## tetragonal CsAuCl3 perovskite (I4/mmm), neutral Cl-on-Au antisite (4-fold site), 30-atom cell
GGA-PBEsol results
mean outward NN displacement Δr around the defect: 0.439 Å
maximum displacement of a host atom from its unrelaxed position: 0.439 Å

## tetragonal caesium superoxide, (100) facet, t_film = 6.7 Å
r²SCAN results
calculated band gap E_g: 0.0 eV